Calculated properties

compound & case & method & remark & impurity segregation energy with respect to a substitutional lattice site in bulk NiSi$_{2}$ (negative if bound) [eV] \\
\hline
Cl-for-Si substitution at the Σ5 (310)[001] STGB of fluorite NiSi$_{2}$ & replacing the most tightly squeezed silicon atom, one solute atom for every 0.92 nm² & r2SCAN & not checked against measurements & 0.25 \\
Cl substituting for Si at the metastable form of the coincidence interface of Si-terminated NiSi2(111) with O-terminated α-quartz SiO2(0001) & solute in place of Si, 1.1 Å away from the interface plane, areal density one solute per 0.88 nm², 7:4 cell matching, rotation angle 19.1°, SiO$_{2}$ in-plane strains of 2.4% and 2.4% & r2SCAN & not checked against measurements; an idealized interface, with no sites tried inside the SiO2; the partner has distorted; the clean interface may be only metastable; the solute relaxes over 1 Å off that site & -1.66 \\